When Cl_{B} in tetragonal Ta3B2 in P4/mbm (1-in-12 replacement) is calculated with r²SCAN+SOC, the density of electronic states g(E) within roughly 0.4 eV on either side of the Fermi level is 0.238 states/eV per atom. We ran OFR2 on monoclinic Zr2Ti2TeSe4S3 in Pm (remark: doubtful: it includes the strain energy of another functional's geometry) and found that its ΔE_mix vs. P2/m ZrTiSe2S2 and P2/m ZrTiTe2Se2 is 2.039 meV atom⁻¹. We ran LDA on K2Mg2AsBi in P4mm and found that its CBM effective mass is 0.10 mₑ. We ran GGA-PBEsol on the (11-20) facet of rhombohedral HgZn4S3Te2 in R3m (d_slab = 6.1 Å) and found that its CBM depth below vacuum is 3.9 eV. When the (010) facet of monoclinic Sn5HgSe6 in C2/m (d_slab = 12.5 Å) is calculated with r²SCAN (remark: doubtful: it includes the strain energy of another functional's geometry), the surface energy is 0.2 J m-2. We ran GGA-PBEsol on the (110) facet of orthorhombic Ca2LaRh in Cmcm (d_slab = 7.5 Å) and found that its E_vac − E_F is 2.9 eV. When orthorhombic CrMn3Ni2 in Amm2 is calculated with MEAM (force field) (remark: doubtful: the cell and its end members may not have kept one structure), the ΔE_mix vs. Amm2 CrNi5 and Amm2 CrMn5 is -94.99 meV atom⁻¹. When the (101) surface of Zr2BiO2 in I4/mmm (10.6 Å film) is calculated with GGA-PBEsol, the E_vac − E_F is 2.7 eV. When the (001) facet of tetragonal Mg2PdSn2 in I4_1/amd (d_slab = 9.8 Å) is calculated with sX-LDA (remark: doubtful: it includes the strain energy of another functional's geometry), the surface energy is 0.8 J m-2. When Re_{Y} in tetragonal Y2BiO2 in I4/mmm (1-in-10 replacement) is calculated with mBEEF (remark: doubtful: it includes the strain energy of another functional's geometry), the energy of substitution is 9.6 eV. When triclinic As4SO3 in P1 is calculated with rVV10, the average bond length from O to its 2 closest atoms is 1.896 Å. We ran vdW-DF-cx on a neutral Ge vacancy in Ti3TaGe2Si6 in C222 (24-atom cell) and found that its density of electronic states g(E) within roughly 0.4 eV on either side of the Fermi level is 0.441 states/eV per atom. We ran HSE on the (100) facet of tetragonal CuIn2AsS2 in I-4m2 (d_slab = 10.2 Å) and found that its calculated minimum direct band gap is 0.241 eV. When CoO2 in R-3m is calculated with rVV10, the magnetic moment is 0.3 μB/atom. When YScInN3 in P4/nmm is calculated with HSE, the a is 3.328 Å, the lattice constant c is 13.94 Å, the density ρ is 6.256 g/cm3, the average nearest-neighbor distance is 2.256 Å and the closest atom–atom distance is 2.168 Å. When monoclinic In2Al2SeS3 in Cm is calculated with SevenNet-0 (machine-learned potential) (remark: doubtful: the cell and its end members may not have kept one structure), the ΔE_mix vs. C2/m InAlS2 and C2/m InAlSe2 is -2.456 meV atom⁻¹. When orthorhombic Sc3Si in Pnma is calculated with MGGAC, the density of electronic states g(E) within roughly 0.4 eV on either side of the Fermi level is 0.969 states/eV per atom. We ran HSE on Cd_{Al} in tetragonal Cu2ZnAlSe4 in I-42m (1-in-4 replacement) and found that its density of electronic states g(E) within roughly 0.4 eV on either side of the Fermi level is 0.420 states/eV per atom. We ran r²SCAN on Hf_{W} (15-fold site) in monoclinic W5Si3 in C2/c (1-in-20 replacement) and found that its energy of substitution is -1.3 eV. We ran TPSS on the (100) facet of orthorhombic GeS2 in Fdd2 (d_slab = 11.9 Å) (remark: doubtful: the cells may differ in a second way, such as a distortion that only some of them made, so their differences needn't come from the stated change) and found that its E_vac − E_VBM is 6.3 eV. We ran vdW-DF3-opt1 on the (11-20) facet of trigonal BaGeOsO6 in P312 (d_slab = 7.7 Å) (remark: doubtful: it includes the strain energy of another functional's geometry) and found that its surface energy is 0.7 J m-2. When a (10-10)-oriented film of CaHgSn (about 8 Å thick, with cadmium in place of the outermost mercury) is calculated with r²SCAN, the density of electronic states g(E) within roughly 0.2 eV on either side of the Fermi level is 0.584 states/eV per atom. We ran SOGGA on neutral V_{N} (site 1 of 2) in monoclinic Ga5N2PAs2 in Cm (30 atoms/cell) and found that its calculated gap between the highest occupied and lowest unoccupied levels is 0.000 eV. When Bi_{Mo} (next to 5 S and 1 Se) in triclinic Mo2V2S7Se in P1 (1-in-4 replacement) is calculated with r²SCAN+D3(BJ), the a is 3.282 Å, the b-axis length is 5.673 Å, the lattice constant c is 12.54 Å, the avg. dopant–NN distance (6 neighbors) is 2.646 Å and the relative variation of the volume per atom is 5.795 %.